1. MeSH adsorbed on amorphous SiO2 with 2.1 OSiMe3 and 2.1 OH per nm², molecular adsorption, coverage 0.69 nm⁻²: ωB97M-V//r²SCAN+rVV10 (remark: not checked against measurements; distant slab atoms move, so it may depend on the cell's size; one small patch, and a learned potential made the glass; the surface is metastable, as it has a lower form) adsorption energy E$_{ads}$ (negative = exothermic) -0.52 eV
2. CH3 adsorbed on Si(100)-(2×1), with one H on each dimer atom, coverage 0.85 per nm², intact: RPBE-D3//r²SCAN+rVV10 (remark: not checked against measurements; at best metastable, as a reacted form is lower in r2SCAN+rVV10; a bond of the surface opens) adsorption energy E$_{ads}$ (negative = exothermic) -1.07 eV
3. Si$_2$H$_6$ on fluorinated m-HfO$_2$($\bar{1}$11), surface F density 18.3 × 10¹⁴ cm⁻², molecular adsorption, coverage 0.76 nm⁻²: ωB97M-V//r²SCAN+rVV10 (remark: not checked against measurements; the surface is metastable, as it has a lower form) adsorption energy E$_{ads}$ (negative = exothermic) -0.47 eV